Calculated properties

Task: estimate the ωB97X-D3(BJ) result for the activated complex in the gas-phase protolytic reaction between Ta(CH<sub>3</sub>)<sub>3</sub>Cl<sub>2</sub> and CH<sub>3</sub>SH that yields Ta(CH<sub>3</sub>S)(CH<sub>3</sub>)<sub>3</sub>Cl and HCl (singlet reaction channel).
Answer: r_Ta–Cl (breaking bond) 3.03 angstrom, Mayer bond order of the breaking Ta–Cl bond 0.29, r_H–S (breaking bond) 1.87 angstrom, Mayer bond order of the breaking H–S bond 0.24, Ta···S separation in the nascent bond 2.50 angstrom and Mayer bond order between the bond-forming Ta and S atoms 0.89